Calculated properties

[r2SCAN on HSE06 geometries] wurtzite GaN [No. 186], Sr-for-Ga substitution, charge 0, spin 1/2, about Cs symmetry, nucleus: Ga with 4 N at 1.92 to 1.96 Å, 1.96 Å from the atom with the most spin, mean of 2 alike (remark: the isotropic part lacks core polarization; in a test radical the isotropic part was over 25% off the all-electron value): isotropic ⁶⁹Ga hyperfine coupling a = -78.9 MHz, axial ⁶⁹Ga hyperfine coupling b (A∥ = a + 2b) = -1.80 MHz